Calculated properties

a-HfO2 (6.7 OH/nm²), reaction SiH3(nBu) → SiH2(nBu)* + H* (with one of the surface's OH pulled off it and onto the Si in the product's settled form, so that the unit has no bond to the surface; SiH3(nBu) = butylsilane), surface cell area 1.19 nm² / r²SCAN+rVV10 (remark: one patch of a glass that a learned potential made) / d_TS(Si–O) of the bond formed in the reaction 1.73 Å / d_TS(H–Hf) of the bond formed in the reaction 1.95 Å / Si–H separation at the saddle point for the bond that breaks 2.33 Å / minimum possible magnitude of the transition state's imaginary frequency 98 cm^-1
a-SiO2 (4.1 OH/nm²), reaction C6H15Si* + H2O → C6H16OSi + H* at a full inhibitor layer of butyl(dimethylamino)dimethylsilane (bound by SiMe2(nBu)(NMe2) + H* → SiC6H15* + C2H7N; 2.1 per nm²), surface cell area 1.45 nm² / r²SCAN+rVV10 (remark: one patch of a glass that a learned potential made; the slab has a lower form) / d_TS(Si–O) of the bond formed in the reaction 1.83 Å / d_TS(H–O) of the bond formed in the reaction 2.14 Å / O–H separation at the saddle point for the bond that breaks 0.98 Å / Si–O separation at the saddle point for the bond that breaks 2.48 Å / minimum possible magnitude of the transition state's imaginary frequency 89 cm^-1 / ZPE contribution to the energy of the transition state measured from the separated reactants 0.12 eV